Simulation summary

crystal, space group, system, functional, remark, result
ordered Hf0.5Zr0.5O2, Pc, "(Si(Hf)–La(Hf)) defect complex, ordered alloy phase", HSE06, the host may rearrange around La_Hf–Si_Hf(+2); shallow levels aren't counted, highest stable charge 2 e
ferroelectric orthorhombic hafnium oxide, -, (H(i)–Si(Hf)) defect complex, HSE06, shallow levels aren't counted, highest stable charge 1 e; lowest stable charge -1 e